DFT results

harmonic transition-state theory on RPBE//rev-vdW-DF2 run on reaction HF* → F* + H* on Si-terminated tetragonal MoSi₂(112) precovered with 16.9 F per nm², 1.24 nm² cell (remark: the layer has a lower arrangement that the search missed; the barrier may be too high, as the path starts above the reactants' lowest state; the surface itself rearranges; the layer rearranges into a higher form than its reference, and a lower one may exist; may include a further rebuilding of the surface) finished: log10 of the reactive sticking coefficient at 300 °C, neglecting site blocking by the layer = -15.2
HSE06 (partly with r2SCAN force constants) + T-matrix and Boltzmann transport run on ZnInGaO4 (R3m), Mn on In's site, ordered model, charge +1, 3 unpaired electrons, no free-carrier scattering, averaged over directions (remark: the same calculation in r2SCAN missed its lab check on dopants that give free carriers; the defect's scattering is probably a little low; leaves out scattering by the defect's spin or reorientation; the change in the bonds probably reaches beyond the atoms calculated; the real, disordered material conducts heat much less well) finished: threshold defect concentration (10% decrease in lattice thermal conductivity κ_lat, 300 K) = 9.4e+19 cm^-3
ωB97M-V/SMD//B3LYP-D4 run on Si-C bond oxidation of Si(OH)₂F-CH₂SiH₃ (cluster model for SiC or SiCO) by aqueous peroxyacetic acid, 3 further explicit waters, etchant at 1 mol/L, multistep oxidation (remark: this method missed its lab check; probably too high, as this functional overestimates saddles with a long O-O bond) finished: ΔG‡_TS2 vs. infinitely separated reactants, C-O formation, Si-C and O-O scission, H transfer, 25 °C = 151.2 kJ/mol
RPBE//rev-vdW-DF2 run on CH₃CH₂OH* → CH₃CHOH* + H* on Ru(0001) already carrying 2.0 × 10¹⁴ CH₂CHCHCH₂/cm², 1.02 nm² cell (remark: the reactant is unbound in this method, so this means little) finished: activation energy from the adsorbed reactant = 0.96 eV